- calcium manganese niobium oxide Ca₂MnNbO₆ (P4/mmm, tetragonal): LDA N(E) within ~0.2 eV of EF 0.175 states/eV per atom, near-EF spin polarization -27.19 %, max. atomic spin moment ms 2.940 μ_B
- TaCrAlC (P-3m1), at 20 GPa: rSCAN N(E) within ~0.2 eV of EF 0.338 states/eV per atom
- Hf2CSi (R-3m), at 2 GPa: optB88-vdW N(E) within ~0.2 eV of EF 0.352 states/eV per atom
- iron zinc oxide FeZnO₂ (P-6m2, hexagonal): r²SCAN (remark: not the ground state) N(E) within ~0.2 eV of EF 0.687 states/eV per atom, average band velocity magnitude at EF 1.665 10⁵ m/s, near-EF spin polarization -96.13 %, max. atomic spin moment ms 3.662 μ_B
- Hf4ZrCN4 (R3m), +2.4% uniaxial strain along [1-100]: PBEsol N(E) within ~0.2 eV of EF 0.296 states/eV per atom
- strontium hafnium manganese oxide Sr₂HfMnO₆ (P4/mmm, tetragonal): PBEsol (remark: not the ground state; doubtful) N(E) within ~0.2 eV of EF 0.208 states/eV per atom, near-EF spin polarization 79.09 %
- GdCuPb intermetallic (P6₃/mmc, hexagonal): r²SCAN (remark: doubtful) N(E) within ~0.2 eV of EF 0.288 states/eV per atom, near-EF spin polarization 10.63 %
- hcp Ag (P63/mmc), +1.5% biaxial strain in the (11-20) plane, other dimensions held: LDA N(E) within ~0.2 eV of EF 0.295 states/eV per atom, average band velocity magnitude at EF 13.05 10⁵ m/s
- Fe₂Co intermetallic (R32, rhombohedral), -0.75% biaxial strain in the (0001) plane: SCAN N(E) within ~0.2 eV of EF 1.320 states/eV per atom
- FeNbO₂Se₂ (Cmmm, orthorhombic), on the lattice of AlNbO2Se2: SCAN (remark: doubtful) N(E) within ~0.2 eV of EF 0.307 states/eV per atom
- Pd2Ni2SiGe3 (Pm), +3% uniaxial strain along [100], other dimensions held: AM05 N(E) within ~0.2 eV of EF 0.365 states/eV per atom
- titanium vanadium oxide TiVO₄ (Cmmm, orthorhombic): RPBE N(E) within ~0.2 eV of EF 0.525 states/eV per atom, near-EF spin polarization 100 %, max. atomic spin moment ms 0.979 μ_B